Crystal & Space group & Functional & Remark & Heat of formation [eV per atom] \\
\hline
CaSnSb$_{2}$O$_{8}$ & Cmmm & PBEsol+D3(BJ) & doubtful: it includes the strain energy of another functional's geometry & -1.89 \\
AlInNb$_{2}$O$_{8}$ & Cm & r2SCAN & - & -2.78 \\
Hf$_{2}$ZrCN & R3m & PBEsol & - & -1.21 \\
Al3Ga & Pm-3m & SCAN & - & 0.01 \\